First-principles data

1. β-WSi2, +1.6% strain along [11-20], no Poisson relaxation: SCAN energy relative to the unstrained structure 4.582 meV/atom, σ (uniaxial, tension positive) 7.006 GPa
2. γ-TiCu (space group P4/nmm), +1.5% [100]/[001] shear strain: EAM (force field) energy relative to the unstrained structure 0.736 meV/atom, τ 1.097 GPa
3. ordered Mg0.5Zn0.5S (space group P3m1), (0001) in-plane biaxial strain of -1.2%: PET-OMat-S+D3(BJ) (machine-learned potential) energy relative to the unstrained structure 2.337 meV/atom, average of the two in-plane principal stresses (tension taken as positive) -1.516 GPa
4. beta-As2Te3 (space group R-3m), -4.5% uniaxial strain along [0001], other dimensions held: DFT-LDA energy relative to the unstrained structure 11.36 meV/atom, σ (uniaxial, tension positive) -3.301 GPa
5. Ge3Si (space group P-4m2), +1.5% uniaxial strain along [001]: PET-OMAD-S (machine-learned potential) energy relative to the unstrained structure 1.162 meV/atom, σ (uniaxial, tension positive) 1.198 GPa
6. wurtzite InAs (space group P63mc), -0.8% uniaxial strain along [0001]: GFN1-xTB (tight binding) energy relative to the unstrained structure 0.405 meV/atom, σ (uniaxial, tension positive) -0.546 GPa
7. CuAu-ordered CuInS2 (space group P-4m2), +0.5% biaxial strain in the (001) plane: PET-MAD-S 1.6+D3(BJ) (machine-learned potential) energy relative to the unstrained structure 0.221 meV/atom, average of the two in-plane principal stresses (tension taken as positive) 0.336 GPa
8. ZrS3 (space group P21/m), +1% uniaxial strain along [100]: GFN1-xTB (tight binding) (remark: doubtful: it relaxed to a cell whose proportions differ from the given one's by over 8%) energy relative to the unstrained structure 0.554 meV/atom, σ (uniaxial, tension positive) 0.911 GPa
9. α′-Ag3In, +3.6% [110]/[001] shear strain: PET-MAD-S 1.6 (machine-learned potential) energy relative to the unstrained structure 2.260 meV/atom, τ 1.107 GPa
10. Sr2SnO4 (space group Cmce), -3% biaxial strain in (100), no Poisson relaxation: r2SCAN+D3(BJ) energy relative to the unstrained structure 28.63 meV/atom, average of the two in-plane principal stresses (tension taken as positive) -11.18 GPa
11. Ca3GeO (space group Imma), (001) in-plane biaxial strain of +2.25%: vdW-DF-cx energy relative to the unstrained structure 9.009 meV/atom, average of the two in-plane principal stresses (tension taken as positive) 2.997 GPa
12. SrAsH (space group P2_1/m), (010) in-plane biaxial strain of -0.8%: DFT (r2SCAN) energy relative to the unstrained structure 0.646 meV/atom, average of the two in-plane principal stresses (tension taken as positive) -0.582 GPa
13. rhombohedral LaAlO3 (space group R-3c), ε_[0001] = +1.6%, uniaxial: DFT (PBEsol) energy relative to the unstrained structure 3.080 meV/atom, σ (uniaxial, tension positive) 5.666 GPa
14. MgCd5S6 (space group Cm), -3.6% biaxial strain in the (010) plane: DFT (PBEsol) energy relative to the unstrained structure 16.93 meV/atom, average of the two in-plane principal stresses (tension taken as positive) -3.023 GPa
15. SiO2 (space group C2), ε_[100] = -0.75%, uniaxial: CHGNet 0.3.0 (machine-learned potential) energy relative to the unstrained structure 0.154 meV/atom, σ (uniaxial, tension positive) -0.353 GPa
16. Sn3TeSe8 (space group R-3m), +1.5% [11-20]/[0001] shear strain: r2SCAN+D3(BJ)-ATM energy relative to the unstrained structure 0.134 meV/atom, τ 0.108 GPa